DFT results

- Zn15PbSn8Si8As32 [P-4, No. 81]: r²SCANh V/N 23.7 Å^3/atom
- K3Zn2(OH)2F5 [C2, No. 5]: derived from HSE06, and from the study of self-trapping (r²SCAN, with the carrier's self-interaction removed), with any spin-orbit correction calculated separation of the self-trapped hole level from the CBM (any SOC correction included in the gap) 2.60 eV
- CsYO2 [R-3m, No. 166], (0001) facet: r²SCAN+rVV10 ionization potential (IP) 2.18 eV
- NaNO3 [Pnma]: r²SCAN+rVV10 bulk modulus 32 GPa; vs measured: NaNO3 (nitratine, R-3c): bulk modulus = 25.8 GPa (single crystal, diamond-anvil single-crystal XRD)
- Ba2Al5As5 [P3m1, No. 156]: r2SCAN meta-GGA density ρ 4.20 g/cm3, energy relative to the most stable decomposition products 93 meV atom⁻¹, cohesive energy of the solid 3.78 eV atom⁻¹, density of states at the Fermi energy 0.04 per eV per atom
- PtAl3 [Cmcm, No. 63], (041) facet: r2SCAN meta-GGA surface energy γ 1.25 J/m²
- Sn2GeO6 [P42/mnm], (110) surface: r2SCAN meta-GGA surface energy γ 1.22 J/m²
- cubic BAs [F-43m, No. 216]: HSE06 with spin-orbit coupling calculated E_g 1.75 eV; vs measured: band gap = 1.8 eV (approximate value)
- Os4PbSb12 [Im-3, No. 204]: r2SCAN meta-GGA formation energy 0.00 eV atom⁻¹
- MgAl3GeAsTe2 [P21]: derived from a search for surface states (r²SCAN) bulk bandgap retention at the surface with a semilocal functional 88 %
- Sr3Sc2Si3O12 [Ia-3d, No. 230]: HSE06 hybrid DFT V/N 12.3 Å^3/atom
- PdAu [I41/amd, No. 141]: r2SCAN meta-GGA V/N 16.2 Å^3/atom
- TiNb10VB24 [P-6m2]: r2SCAN meta-GGA density ρ 6.54 g/cm3, energy relative to the most stable decomposition products 8 meV atom⁻¹, cohesive energy of the solid 6.96 eV atom⁻¹, density of states at the Fermi energy 0.31 per eV per atom
- ReAu2AlSi [P4/nmm, No. 129], (001) facet, slab: large: r2SCAN meta-GGA r²SCAN adsorption energy of COOH -0.72 eV, r²SCAN adsorption energy of HCOO -0.99 eV, ΔE_ad(COOH) − ΔE_ad(HCOO) from DFT with r²SCAN 0.27 eV
- TiSi11N16 [Pm, No. 6], (30-1) facet: r2SCAN meta-GGA (remark: may be polar) surface energy γ 2.28 J/m²
- Mg15NiSi16As32 [P2, No. 3], (001) facet: r2SCAN meta-GGA surface energy γ 0.99 J/m²
- NiCu6Ge [P4/mmm, No. 123], (112) facet, no spin: r2SCAN meta-GGA work function 4.83 eV
- Ta3Ir12As2 [C222], (010) surface: r2SCAN meta-GGA surface energy γ 0.25 J/m²
- Hg2Mo3I5Br3 [P-1, No. 2]: HSE06 hybrid DFT calculated minimum direct energy gap 2.21 eV
- orthorhombic ZnSiN2 [Pna21, No. 33]: the study of doping limits (r²SCAN, against HSE06's band edges) p-type doping limit relative to the valence band maximum 1.44 eV, n-type doping limit below the conduction band minimum 0.75 eV
- BaNiP [P63/mmc, No. 194], (11-23) facet, no spin: r2SCAN meta-GGA work function 2.17 eV
- AgAu2ScGa2O6 [C2/m, No. 12]: r2SCAN meta-GGA density ρ 8.60 g/cm3, energy relative to the most stable decomposition products 20 meV atom⁻¹, cohesive energy of the solid 4.75 eV atom⁻¹
- Zr2TaWC4 [R-3m, No. 166], (01-18) facet: r2SCAN meta-GGA surface energy γ 1.57 J/m²
- AlB2-type U2Ti: r2SCAN meta-GGA total magnetic moment per atom 0.00 μB per atom